Computed values

SOGGA predicts that a neutral vacant iron site in FeTiBa₂O₆ [Fm3̄m] (pure-element reservoirs, 40-atom supercell) (remark: doubtful: it includes the strain energy of another functional's geometry) has an E_form of 6.24 eV.

WC predicts that a neutral Os interstitial in NbOsSb [F-43m] (24-atom cell, from the pure elements) (remark: doubtful: it includes the strain energy of another functional's geometry) has an E_form of 2.85 eV.

r2SCAN meta-GGA gives a neutral vacant palladium site in Ag₇Pd₂Ba₃ [C2/m] (pure-element reservoirs, 36-atom supercell) an E_form of 0.84 eV.

SevenNet-l3i5 (machine-learned potential) predicts that a neutral O vacancy (next to 1 In and 2 Ta) in InTaO4 [Cmmm] (24-atom cell, from the pure elements) has an E_form of 4.68 eV.

r2SCAN+rVV10 predicts that a neutral P vacancy (site 3 of 3) in Tc2P3 [C2/m] (30-atom cell, P-rich) (remark: doubtful: it includes the strain energy of another functional's geometry) has an E_form of 2.16 eV.

SevenNet-l3i5 (machine-learned potential) gives a neutral Te-on-Se antisite (site 4 of 7) in W3MoSe7Te [Pm] (24-atom cell, from the pure elements) (remark: doubtful: it includes the strain energy of another functional's geometry) an E_form of 0.89 eV.

r2SCAN meta-GGA gives a neutral palladium-on-phosphorus antisite defect in PdScP [Pnma] (pure-element reservoirs, 24-atom supercell) an E_form of 2.53 eV.

PET-OMAD-S (machine-learned potential) gives a neutral vacant palladium site (site 4 of 5) in ZnPd₁₄Nb [P4/mmm] (pure-element reservoirs, 32-atom supercell) an E_form of 1.43 eV.

r2SCAN meta-GGA predicts that a neutral tellurium interstitial in ordered PbSe₀.₅Te₀.₅ [Pmm2] (pure-element reservoirs, 32-atom supercell) has an E_form of 1.53 eV.

MACE-MPA-0 (machine-learned potential) gives a neutral tin-on-silicon antisite defect in Sn₃Rh₉Y₃Si₂ [P6̄2m] (pure-element reservoirs, 34-atom supercell) an E_form of 1.64 eV.

r2SCAN meta-GGA predicts that neutral hydrogen in an interstitial position in Sc₂Se [P3̄m1] (pure-element reservoirs, 27-atom supercell) has an E_form of -1.31 eV.

N12 gives a neutral rhodium-on-bismuth antisite defect in BiRhS₂ [R3̄m] (pure-element reservoirs, 28-atom supercell) (remark: doubtful: it includes the strain energy of another functional's geometry) an E_form of 0.45 eV.